DFT results

r²SCAN, static, by perturbation theory predicts that rhombohedral I6NbTl [R3, No. 146] has a maximum static SHG coefficient for parallel polarizations of 286.04 pm/V and a static powder d_eff of 197.92 pm/V.
r²SCAN, static, by perturbation theory gives monoclinic In2P3S12Tl [C2, No. 5] a maximum static SHG coefficient for parallel polarizations of 59.43 pm/V and a static powder d_eff of 43.33 pm/V.